Calculated properties

| crystal | symmetry | method | atomic volume [Å³ per atom] |
|---|---|---|---|
| MoRu2 | C2/m | r²SCAN | 14.2 |
| Cu4ZnAl | C2/m | r²SCAN | 12.2 |
| Ba₃FeO₅ | Pnma, #62 | HSE | 17.6 |
| ZrMoN2 | P4/mmm | r²SCAN | 11.2 |